{"formula": "SrAgBi", "sg": "P4/nmm", "xc": "HSE03", "computed E_g [eV]": 0.00}
{"formula": "AuTlBr4", "sg": "C2/m", "xc": "HISS+SOC", "computed E_g [eV]": 1.86}
{"formula": "Mg2PtAg2Pd", "sg": "Pm", "xc": "HISS", "DOS within ~0.4 eV of E_F [states/eV per atom]": 0.244}
{"formula": "Hf3TiS4Se4", "sg": "Pm", "xc": "rVV10", "remark": "doubtful: the gap is so narrow that the bands may be inverted", "hole effective mass (harmonic mean over directions) [m0]": 0.758}
{"formula": "wolframite indium niobate", "case": "aluminum on the indium site (Al(In)), 1 out of 4", "xc": "MACE-MPA-0 (machine-learned potential)", "energy of substitution [eV]": -2.77}
{"formula": "CaMg5As4", "sg": "P-3m1", "case": "indium on the magnesium site (In(Mg)) (site 1 of 3), 1 out of 35", "xc": "BEEF-vdW", "remark": "doubtful: it includes the strain energy of another functional's geometry", "energy of substitution [eV]": 1.52}
{"formula": "(001) Ta2WGe3Si3 surface", "sg": "C2", "case": "13.2 Å thick film", "xc": "r2SCAN meta-GGA", "mean nearest-neighbor separation [Å]": 2.534, "z_max − z_min of the slab's atomic positions [Å]": 11.53, "minimum interatomic distance [Å]": 2.485}
{"formula": "Mg2CdZn2Se5", "sg": "I-4m2", "case": "(100) surface, 8.2 Å film", "xc": "PBEsol+D3", "E_vac − E_CBM [eV]": 3.71}
{"formula": "beta-Mn-type Mo3Al2C", "case": "silicon on the aluminum site (Si(Al)), 1 out of 8", "xc": "PET-MAD-S 1.6 (machine-learned potential)", "energy of substitution [eV]": 0.44}
{"formula": "TiNb2WC2", "sg": "Pm", "case": "neutral tungsten vacancy (V(W)) (site 2 of 2), 24-atom cell, chemical potentials of the pure elements", "xc": "SevenNet-0 (machine-learned potential)", "defect formation energy [eV]": 3.19}
{"formula": "(10-11) HfTa2Nb2 surface", "sg": "R-3m", "case": "11.7 Å thick film", "xc": "r2SCAN meta-GGA", "E_surf [J/m²]": 2.61}
{"formula": "(11-20) Ga2AlBAs4 surface", "sg": "R3m", "case": "7.7 Å thick film", "xc": "DFT-LDA", "ionisation energy [eV]": 5.18}